Calculated properties

1. Mn₂CuCoGe₂ in P6̄m2, no. 187: PW91 calculated E_gap 0.00 eV
2. TaSbO₅ in C2/m, no. 12: HSE06@PBE calculated E_gap 3.55 eV
3. ordered Sc₀.₅In₀.₅N in Pm, no. 6: LDA calculated E_gap 1.39 eV
4. RuFe₂Ni in P4/mmm, no. 123, [001] axis strained uniaxially by +3%: r²SCAN calculated E_gap 0.00 eV